crystal, system, theory, remark, result
reaction NiCp(NO)* → Ni(cyclo[CCHCHCHCH])(NO)* + H* on Ni/Si-terminated NiSi(111) precovered with 5.2 CH3 per nm², A = 1.16 nm², r2SCAN+rVV10//rev-vdW-DF2, "the same calculation in rev-vdW-DF2 missed its lab check on clean surfaces' barriers; the layer rearranges into a higher form than its reference, and a lower one may exist; an adsorbed state may be short-lived; the barrier may be too high, as the path starts above the reactants' lowest state", activation barrier from the adsorbed reactant 1.85 eV
reaction chd* → cyclo[CH2CHCHCHCHCH]* + H* on Ru(0001) precovered with 1.3 dmpd per nm², "1.59 nm² cell, chd: 1,3-cyclohexadiene, dmpd: 2,4-dimethylpentadienyl", optB88-vdW//rev-vdW-DF2, the same calculation in rev-vdW-DF2 missed its lab check on clean surfaces' barriers, activation barrier from the adsorbed reactant 0.20 eV
the reaction Si3H8* → SiH3SiH2* + SiH3* on Si-terminated CoSi2(111) precovered with 1.3 iPr-amd per nm², "1.49 nm² cell, iPr-amd: N,N'-diisopropylacetamidinate", optB88-vdW//rev-vdW-DF2, "the same calculation in rev-vdW-DF2 missed its lab check on clean surfaces' barriers; a lower path, on which other bonds change too, may exist; only an estimate, as no saddle converged", activation barrier from the adsorbed reactant 0.87 eV; reverse activation barrier from the separately adsorbed products 1.84 eV; energy of the transition state relative to the gas-phase reactant 0.31 eV
reaction chd* → cyclo[CH2CHCHCHCHCH]* + H* on Rh(111) precovered with 2.5 Me-amd per nm², "1.57 nm² cell, Me-amd: N,N'-dimethylacetamidinate, chd: 1,3-cyclohexadiene", RPBE//rev-vdW-DF2, "the reactant is unbound in this method, so this means little", activation barrier from the adsorbed reactant 0.43 eV
decomposition SiF2CH3* → CH3* + SiF2* on Si/Ti-terminated C54-structured TiSi2(131) (axes a < b < c), -, RPBE//rev-vdW-DF2, -, activation barrier from the adsorbed reactant 0.76 eV
elementary step AlH(CH3)2F* → AlH(CH3)2* + F* at the Al/Ru-terminated (110) surface of RuAl, -, rev-vdW-DF2, "this method missed its lab check; the barrier may be too low, as DFT didn't follow the whole path", activation barrier from the adsorbed reactant 0.77 eV
reaction Cu(CF2C(O)CHC(CF3)O)(cod)* → Cu(cod)* + CF2C(O)CHC(CF3)O* on Al/Cu-terminated η2-CuAl(001) (axes b < c < a), "cod: 1,5-cyclooctadiene", rev-vdW-DF2, this method missed its lab check, activation barrier from the adsorbed reactant 0.33 eV
the reaction MoF6* → MoF5* + F* on Mo(321) precovered with 5.4 Si per nm², 1.11 nm² cell, optB88-vdW//rev-vdW-DF2, the same calculation in rev-vdW-DF2 missed its lab check on clean surfaces' barriers; further bonds break past the saddle, activation barrier from the adsorbed reactant 0.38 eV; energy of the transition state relative to the gas-phase reactant -1.86 eV
the reaction HI* → H* + I* on Si-terminated tetragonal WSi2(112) precovered with 4.8 Cl per nm², 1.24 nm² cell, rev-vdW-DF2, this method missed its lab check on clean surfaces' barriers, "activation barrier from the adsorbed reactant 0.34 eV; energy of the transition state less that on the clean surface, both relative to the gas 0.50 eV"
the reaction SiHN(CH2CH(CH3)(O))(CH3)2* → SiN(CH2CH(CH3)(O))(CH3)2* + H* on Ni(111), -, RPBE//rev-vdW-DF2, -, activation barrier from the adsorbed reactant 0.42 eV
reaction SiH3CH3* → SiH2CH3* + H* on Si-terminated MnP-type RhSi(011) (axes b < a < c) precovered with 8.8 CH3 per nm², A = 1.58 nm², optB88-vdW//rev-vdW-DF2, "the same calculation in rev-vdW-DF2 missed its lab check on clean surfaces' barriers; the layer rearranges into a lower form than its reference; the layer has a lower arrangement that the search missed; the barrier may be too high, as the path starts above the reactants' lowest state; counts from the reactant's rearranged layer; the top may be too high, as its layer is in a higher form than the reactant's; the search may have missed a lower arrangement of the layer", activation barrier from the adsorbed reactant 1.36 eV
reaction AlH3(N(CH3)3)* → AlH2(N(CH3)3)* + H* on Al-terminated θ-CuAl2(001) precovered with 1.1 hfac per nm², "1.83 nm² cell, hfac: hexafluoroacetylacetonate", optB88-vdW//rev-vdW-DF2, the same calculation in rev-vdW-DF2 missed its lab check on clean surfaces' barriers, activation barrier from the adsorbed reactant 0.41 eV; energy of the transition state relative to the gas-phase reactant -1.57 eV
the reaction HCOOH* → COOH* + H* on Ir(111) precovered with 1.9 acac per nm², "1.61 nm² cell, acac: acetylacetonate", RPBE//rev-vdW-DF2, -, activation barrier from the adsorbed reactant 0.86 eV; reverse activation barrier from the separately adsorbed products 1.62 eV
elementary step SiH3Cl* → SiH3* + Cl* on the Si termination of NiSi2(111) at 15.6 nm⁻² Ni precoverage, A = 1.15 nm², optB88-vdW//rev-vdW-DF2, the same calculation in rev-vdW-DF2 missed its lab check on clean surfaces' barriers, activation barrier from the adsorbed reactant 0.37 eV; reverse activation barrier from the separately adsorbed products 0.43 eV; energy of the transition state relative to the gas-phase reactant -1.24 eV
HfNI2* → HfI2* + N* on the Hf/N-terminated HfN(100) surface, -, RPBE//rev-vdW-DF2, -, activation barrier from the adsorbed reactant 3.19 eV
the reaction SiH3CH3* → CH3* + SiH3* on Co/Si-terminated CoSi(100) precovered with 1.3 iPr-amd per nm², "1.56 nm² cell, iPr-amd: N,N'-diisopropylacetamidinate", r2SCAN+rVV10//rev-vdW-DF2, "the same calculation in rev-vdW-DF2 missed its lab check on clean surfaces' barriers; it may split as it lands; the barrier may be too high, as the path starts above the reactants' lowest state; the slab's lower magnetic state isn't used", activation barrier from the adsorbed reactant 1.05 eV
reaction Al(MeCp)Cl2* → Al(MeCp)Cl* + Cl* on Al-terminated D023-ZrAl3(110), -, rev-vdW-DF2, this method missed its lab check, activation barrier from the adsorbed reactant 0.07 eV; energy of the transition state relative to the gas-phase reactant -2.32 eV
reaction Ni(CH2CHCH2)(Cp)* → Ni(Cp)* + CH2CHCH2* on Al/Ni-terminated NiAl(110) precovered with 4.3 C2H5 per nm², A = 0.94 nm², rev-vdW-DF2, "this method missed its lab check on clean surfaces' barriers; the layer rearranges into a higher form than its reference, and a lower one may exist; DFT didn't follow the whole path", activation barrier from the adsorbed reactant 1.81 eV; energy of the transition state relative to the gas-phase reactant 1.42 eV
reaction SiH3N(CH3)2* → N(CH3)2* + SiH3* on Ru/Si-terminated CsCl-type RuSi(110) precovered with 12.3 F per nm², A = 0.97 nm², rev-vdW-DF2, "this method missed its lab check on clean surfaces' barriers; the surface itself rearranges; the layer rearranges into a lower form than its reference; an adsorbed state may be short-lived; it may split as it lands; the layer has a lower arrangement that the search missed; counts from the reactant's rearranged layer; the top may be too high, as its layer is in a higher form than the reactant's; may include a further rebuilding of the surface; only an estimate, as no saddle converged", activation barrier from the adsorbed reactant 6.07 eV
reaction Ti(N(CH3)2)2Cl2* → Ti(N(CH3)2)Cl2* + N(CH3)2* on Al-terminated γ-TiAl(110) precovered with 7.3 Cl per nm², A = 1.37 nm², rev-vdW-DF2, "this method missed its lab check on clean surfaces' barriers; the surface itself rearranges; the layer rearranges into a lower form than its reference; the layer has a lower arrangement that the search missed; counts from the reactant's rearranged layer; the top may be too high, as its layer is in a higher form than the reactant's; the search may have missed a lower arrangement of the layer; may include a further rebuilding of the surface; the layer is metastable", activation barrier from the adsorbed reactant 0.81 eV
the reaction MoOBr* → MoBr* + O* on Si-terminated Mo3Si(110) precovered with 8.9 O per nm², 1.35 nm² cell, optB88-vdW//rev-vdW-DF2, "the same calculation in rev-vdW-DF2 missed its lab check on clean surfaces' barriers; the surface itself rearranges; the layer has a lower arrangement that the search missed; the layer rearranges into a higher form than its reference, and a lower one may exist", activation barrier from the adsorbed reactant 0.78 eV
reaction Mo((CH3)3CN)2(N(CH3)2)2(NH3)* → Mo((CH3)3CN)2(N(CH3)2)2(NH2)* + H* on Mo/N-terminated β-Mo2N(001), -, RPBE//rev-vdW-DF2, the program warned about an electronic state; a much lower path may exist, activation barrier from the adsorbed reactant 1.79 eV
formation of CH2C(O)CHCCH* and H* from adsorbed CH3C(O)CHCCH on (010)-oriented ScSi with Sc/Si surface termination (Miller indices for c < a < b), -, r2SCAN+rVV10//rev-vdW-DF2, the same calculation in rev-vdW-DF2 missed its lab check, activation barrier from the adsorbed reactant 1.10 eV
reaction AlCl3* → AlCl2* + Cl* on Al-terminated Al3Ti(110) precovered with 8.6 CH3 per nm², A = 1.4 nm², optB88-vdW//rev-vdW-DF2, "the same calculation in rev-vdW-DF2 missed its lab check on clean surfaces' barriers; the surface itself rearranges; the layer rearranges into a lower form than its reference; an adsorbed state may be short-lived; the layer has a lower arrangement that the search missed; the barrier may be far too high, as the path may not begin at the reactant's lowest pose; counts from the reactant's rearranged layer; the top may be too high, as its layer is in a higher form than the reactant's; the layer is metastable; only an estimate, as no saddle converged", activation barrier from the adsorbed reactant 2.35 eV